Calculated properties

At the mBEEF level, In3PAsSb (space group C2221, #20) shows a volume of 29.6 Å³ per atom.